zincblende SiGe, H_i defect, an ordered alloy, charge -1, C3v symmetry, local vibrational mode: the 2nd highest of 3, a bend or wag of H across its bond to Si, 2-fold degenerate; HSE06 at r²SCAN's lattice; harmonic vibrational frequency (64-site supercell, single k-point) 850 cm-1
hydroxylated wurtzite ZnO(0001) with a bridging OH density of 5.6 × 10¹⁴ cm⁻², O atom (in ClMoO2; bonded to Mo) of the adsorbed product of the step O-H* + MoO2Cl2 → O-MoO2Cl* + HCl, coverage 0.92 per nm²; r²SCAN ΔSCF on r²SCAN+rVV10 geometries (remark: not checked against measurements; the slab has an unscreened polarization field; the product may have lower forms); O 1s BE shift, initial-state part (reference: O bonded to Mo in gas-phase MoO2Cl2) -2.99 eV
wurtzite-structure GaN with 33.3% of its cation sites occupied by La, (0001) film at +1% biaxial strain, one quasi-random Ga32La16N48 cell, lowest unconstrained path found for polarization reversal in 48 formula units; DFT-LDA (remark: not checked against measurements; the path passes a structure below both polar states); polarisation switching barrier 24.5 meV per formula unit
InGaZnO4 (amorphous), O atom (bonded to 2 In, 1 Ga and 1 Zn; 2.90 Å from the defect) at an O vacancy (charge +2; the missing O was bonded to 2 Ga and 1 Zn; nearest metals Zn at 1.9 Å, Ga at 2.1 Å, Ga at 2.7 Å, In at 3.6 Å and Ga at 3.8 Å); r2SCAN meta-GGA (remark: such values missed their lab check; a learned potential made the glass; includes a lasting rearrangement of the glass); ¹⁷O C_Q 3.27 MHz; electric-field-gradient (EFG) asymmetry η 0.46
CH3CH(CH3)NCHCH on Si-terminated NiSi2(111); RPBE//rev-vdW-DF2 (remark: the same calculation in rev-vdW-DF2 missed its lab check); E_form (ref. CH4(g), NH3(g), H2(g)) 5.52 eV
aqueous [GeCl3(OH)], tetrahedral, singlet; B3LYP-D4/C-PCM with no outer waters; shortest bonded Ge–Cl distance 2.142 Å; d_max(Ge–Cl) 2.152 Å; Ge–O_OH distance 1.761 Å
the gas-phase ion-pair formation e⁻ + SbO2 → SbO⁺ + O⁻ + e⁻; B2GP-PLYP-D3(BJ)//ωB97X-D3(BJ) (remark: not checked against measurements); 0 K thermochemical limit for the reaction 9.48 eV
single B atom on a pristine freestanding hexagonal SiO2 bilayer, where it lands; r²SCAN+rVV10; highest harmonic vibrational frequency of the guest (sheet fixed) 187 cm-1; 2nd highest harmonic vibrational frequency of the guest (sheet fixed) 184 cm-1
the third transition state in the aqueous cleavage of the Si-O bond of Si(OSiH3)2(NH2)-OSiH3 (a cluster model of silicon oxynitride) by HF2⁻, 3 further explicit waters, etchant at 1 mol/L, associative path; at this point: Si-O breaks; ωB97M-V/SMD//B3LYP-D4; Si–O(leaving group) Wiberg bond index 0.07; intrinsic atomic orbital (IAO) charge on the Si center 1.93 e; IAO partial charge of the leaving oxygen atom -1.04 e
[Zn(C10H12N2O8)]2- (solvent: water), distorted octahedral, singlet, ligand bound by 2 amine N and 4 carboxyl O; ligand, in any protonation state: ethylenediaminetetraacetate; ωB97M-V/SMD//B3LYP-D4 with no outer waters; minimum WBI of the Zn–O bonds to the ligand's carboxyl donor atoms 0.11; largest Wiberg index of the Zn–O bonds to carboxyl donor atoms 0.13; Zn–N(amine) Wiberg bond index 0.09
Cu adatom on pseudomorphic 2 ML Mo/W(110); RPBE (remark: the same calculation in r2SCAN+rVV10 missed its lab check on metal adatoms; the added element's arrangement is assumed); ΔE_ads from the free atom (negative = exothermic) -2.881 eV
clean TiN(100), reaction RuCp2 → C10H9Ru* + H* (by C-H scission, with the H going to the surface's N; RuCp2 = bis(cyclopentadienyl)ruthenium) at a full inhibitor layer of ethanol (bound by EtOH → C2H5O* + ½ H2; 6.7 per nm²), less one molecule per cell,, 1.78 nm² cell; rev-vdW-DF2//r²SCAN+rVV10 (remark: not checked against measurements; a lower path may exist; its electronic state is in doubt); activation energy E_a referenced to the adsorbed state 2.55 eV
hydrogenated a-SiCN containing 39 atom % H (Si36N22C28H54 supercell), reaction Si-CH3 + CH3OH → Si-OCH3 + CH4 of one molecule with one Si-CH3 bond, at one 1.87 Å bond picked as typical, with the attacked Si bonded to 1 H and 3 C, and the leaving C to 3 H and 1 Si at angles of 105°, 113° and 114° to the bond; r²SCAN on r²SCAN+rVV10 geometries (remark: the same calculation in r2SCAN+rVV10 missed its lab check on reaction energies; the glass is a bond-switching model); E_products − E_reactants (free molecule and empty glass as reactants, byproduct removed to the gas phase) -1.24 eV
the reaction SiHI* → SiI* + H* on Si-terminated TaSi2(10-12); harmonic transition-state theory on rev-vdW-DF2 (remark: this method missed its lab check on barriers); log10 k_fwd (s⁻¹) at 200 °C 13.0; log10 k_fwd (s⁻¹) at 300 °C 13.1; log10 k_fwd (s⁻¹) at 400 °C 13.1; common logarithm of the rate constant of the back reaction in s⁻¹ per site, at 300 °C and unit coverages 10.6
a free-standing (010) film of 6 cation layers cut from monoclinic (P21/c) ZrO2, with 1 H2O taken up on each face per 27 Å² cell; LDA on r²SCAN+rVV10 geometries (remark: not checked against measurements; sensitive to the arrangement of H); unsigned vacuum potential jump ΔV_vac between opposite faces 0.26 eV
gaseous TeF6⁻, doublet, anion of: tellurium hexafluoride; ωB97X-D3(BJ); zero-point energy E_ZP 0.281 eV; harmonic frequency of the softest vibrational mode 107 cm-1; largest harmonic wavenumber 584 cm-1